Calculated properties

RbGeFBr2 in #11, germanium-site gallium, substituted fraction x = 1/6 by DFT-r2SCAN -> substitution energy 0.18 eV
cubic cadmium selenide in #216, cadmium-site lead, substituted fraction x = 1/16 by MACE-MPA-0 (machine-learned potential) -> substitution energy 0.76 eV